{"compound": "AgTlSe2", "space_group": "R-3m", "method": "GGA-PBEsol", "density of states within about 0.2 eV of the Fermi level [states/eV per atom]": 0.635, "mean Fermi velocity [10⁵ m/s]": 5.677, "energy relative to the P3m1 structure [meV/atom]": -40.77}
{"compound": "rhombohedral Ni3S2", "system": "+3.6% isotropic strain within the (11-20) plane", "method": "DFT-LDA", "density of states within about 0.2 eV of the Fermi level [states/eV per atom]": 0.402, "energy relative to the unstrained cell [meV/atom]": 23.80, "mean in-plane stress, positive in tension [GPa]": 8.012}
{"compound": "Fe2PtNi", "space_group": "Cmmm", "system": "-3% biaxial strain in the (010) plane", "method": "GGA-PBE", "density of states within about 0.2 eV of the Fermi level [states/eV per atom]": 0.661, "spin polarisation near the Fermi level [%]": -29.48, "largest spin moment on one atom [μB]": 2.676}
{"compound": "BiNi", "space_group": "P63/mmc", "system": "with the lattice vectors of BiPd", "method": "GGA-PBE", "density of states within about 0.2 eV of the Fermi level [states/eV per atom]": 0.763, "largest spin moment on one atom [μB]": 0.000}
{"compound": "PdAuAg2", "space_group": "Pmm2", "system": "-2% isotropic strain within the (001) plane", "method": "GGA-PBE", "remark": "doubtful: the k-mesh, or the interpolation on it, may be too coarse", "density of states within about 0.2 eV of the Fermi level [states/eV per atom]": 0.295, "mean Fermi velocity [10⁵ m/s]": 9.433}
{"compound": "KHg", "space_group": "P-1", "system": "+1.5% biaxial strain in the (001) plane", "method": "GGA-PBE", "density of states within about 0.2 eV of the Fermi level [states/eV per atom]": 0.466}
{"compound": "Li2TiMoO6", "space_group": "P4/mmm", "method": "GGA-PBE", "remark": "doubtful", "density of states within about 0.2 eV of the Fermi level [states/eV per atom]": 0.063}
{"compound": "TaNbP2", "space_group": "P4/mmm", "method": "GGA-PBEsol", "remark": "doubtful", "density of states within about 0.2 eV of the Fermi level [states/eV per atom]": 0.718, "mean Fermi velocity [10⁵ m/s]": 6.271}
{"compound": "CoPdSi2", "space_group": "P21", "system": "+2.4% strain along [100], no Poisson relaxation", "method": "DFT-LDA", "density of states within about 0.2 eV of the Fermi level [states/eV per atom]": 0.421, "energy relative to the unstrained cell [meV/atom]": 5.961, "uniaxial stress, positive in tension [GPa]": 6.168}
{"compound": "MnVP2", "space_group": "P-3m1", "method": "r²SCAN", "density of states within about 0.2 eV of the Fermi level [states/eV per atom]": 0.513, "mean Fermi velocity [10⁵ m/s]": 3.049, "spin polarisation near the Fermi level [%]": -22.97, "largest spin moment on one atom [μB]": 2.590}
{"compound": "Ge2V2Te5", "space_group": "P-3m1", "method": "DFT-LDA", "density of states within about 0.2 eV of the Fermi level [states/eV per atom]": 0.899, "spin polarisation near the Fermi level [%]": 95.80, "largest spin moment on one atom [μB]": 1.992}
{"compound": "Ti2CSn MAX phase", "space_group": "P63/mmc", "method": "r²SCAN", "density of states within about 0.2 eV of the Fermi level [states/eV per atom]": 0.435}
{"compound": "WTi3Si4", "space_group": "Pmm2", "system": "uniaxial strain ε = -1.5% along [001]", "method": "GGA-PBEsol", "remark": "doubtful: the average over energy may be far from the value at the Fermi level itself, and can even change the other way", "density of states within about 0.2 eV of the Fermi level [states/eV per atom]": 0.490}
{"compound": "ZrTaGe2", "space_group": "P4/mmm", "method": "GGA-PBEsol", "density of states within about 0.2 eV of the Fermi level [states/eV per atom]": 0.512, "mean Fermi velocity [10⁵ m/s]": 4.570}
{"compound": "rock-salt YBi", "method": "LAK", "density of states within about 0.2 eV of the Fermi level [states/eV per atom]": 0.121}
{"compound": "B27 TiSi", "method": "r²SCAN", "density of states within about 0.2 eV of the Fermi level [states/eV per atom]": 0.259}
{"compound": "Pt2Ni2GeSi3", "space_group": "Pm", "system": "+0.8% isotropic strain within the (100) plane", "method": "GGA-PBE", "density of states within about 0.2 eV of the Fermi level [states/eV per atom]": 0.363, "mean in-plane stress, positive in tension [GPa]": 1.851}
{"compound": "ZrWN2", "space_group": "P-6m2", "method": "rSCAN", "density of states within about 0.2 eV of the Fermi level [states/eV per atom]": 0.369, "mean Fermi velocity [10⁵ m/s]": 6.444}
{"compound": "TiS", "space_group": "R-3m", "method": "GGA-PBE", "density of states within about 0.2 eV of the Fermi level [states/eV per atom]": 0.820}
{"compound": "Sn2PbSi", "space_group": "Pmm2", "system": "-0.75% isotropic strain within the (001) plane", "method": "LDA (VWN)", "remark": "doubtful", "density of states within about 0.2 eV of the Fermi level [states/eV per atom]": 0.148}
{"compound": "PdNiSi2", "space_group": "P4mm", "system": "external pressure of 1.5 GPa", "method": "optB88-vdW", "density of states within about 0.2 eV of the Fermi level [states/eV per atom]": 0.279, "mean Fermi velocity [10⁵ m/s]": 6.503}
{"compound": "Mo2TiS6", "space_group": "C2/m", "method": "rev-vdW-DF2", "density of states within about 0.2 eV of the Fermi level [states/eV per atom]": 0.340}
{"compound": "TiN", "space_group": "P63/mmc", "method": "GGA-PBEsol", "density of states within about 0.2 eV of the Fermi level [states/eV per atom]": 0.351}
{"compound": "AuAgCd2", "space_group": "Fm-3m", "system": "with the lattice vectors of AuAgZn2", "method": "PBEsol+D3(BJ)", "density of states within about 0.2 eV of the Fermi level [states/eV per atom]": 0.222, "mean Fermi velocity [10⁵ m/s]": 15.46}